Compound; Space group; System; Theory; ħω_p (Drude) [eV]
monoclinic I3 K1 Rb1; No. 8; -; r²SCAN+rVV10, from the optical spectrum; 3.16
orthorhombic B1 Ir1 Pd1; No. 43; -; r²SCAN, from the optical spectrum; 3.34
cubic Ba3 Bi4 K1 O12; No. 229; -; r²SCAN, from the optical spectrum; 3.86
cubic Ga1 Ni1 Si1; No. 216; wavelength: 532, thickness: 10; PBE, from the optical spectrum; 7.41
trigonal Ga3 Pt2; No. 164; -; r²SCAN, from the optical spectrum; 5.41
cubic NbTe (niobium monotelluride); No. 225; wavelength: 633, thickness: 10; PBEsol, from the optical spectrum; 5.06
tetragonal Ac1 Sb1 Te1; No. 129; wavelength: 633, thickness: 10; r²SCAN+rVV10, from the optical spectrum; 4.23
tetragonal Ca1 In1 Se2; No. 129; -; r²SCAN+rVV10, from the optical spectrum; 4.29
hexagonal Ac1 Ba3 Ga1 Si7; No. 187; -; r²SCAN, from the optical spectrum; 3.95
TlBa2TeO6; I4/m; -; r²SCAN, from the optical spectrum; 2.85
1T-titanium ditelluride; No. 164; -; r²SCAN+rVV10, from the optical spectrum; 2.75
cubic Ag6 Mg1 Sn1; No. 225; -; r²SCAN, from the optical spectrum; 7.06